| compound | symmetry | method | absorption of a small sphere in water (400 to 700 nm) [μm²/μm³] | absorption of a small sphere in water (700 to 1350 nm) [μm²/μm³] |
|---|---|---|---|---|
| Ba3Zn2Sn3 | Cmcm | r²SCAN | 17 | 5.5 |
| BaGa₂Rh | No. 59 | r²SCAN | 26 | 6.1 |
| RhV₃Zr₂ | No. 166 | r²SCAN | 13 | 2.8 |
| Ag₂AlBaZn | No. 44 | r²SCAN | 26 | 4.1 |
| VMnNiPt | Pmmm | r²SCAN | 8.5 | 2.5 |
| S₂SnV | No. 166 | r²SCAN | 23 | 6.1 |
| PtRh₂V | No. 123 | r²SCAN | 6.9 | 2.3 |
| AgBa₂In₃Mg₄ | No. 115 | r²SCAN | 21 | 6.4 |
| VMn2Rh | P4/mmm | r²SCAN | 9.8 | 5.6 |
| Ba2Ag4SnBi3 | P-4m2 | r2SCAN+rVV10 | 16 | 9.9 |
| Pd₂SiTi | No. 63 | r²SCAN | 14 | 3.8 |
| IrPt₂Rh | No. 160 | r²SCAN | 8.2 | 1.5 |
| Al₂Ni | No. 140 | r²SCAN | 17 | 3.3 |
| As₃P₂SbY₆ | No. 12 | r²SCAN | 12 | 4.2 |
| Ti3Nb3Au2 | R32 | r²SCAN | 14 | 2.9 |
| Au₆La₂Si₃ | No. 189 | r²SCAN | 19 | 5.9 |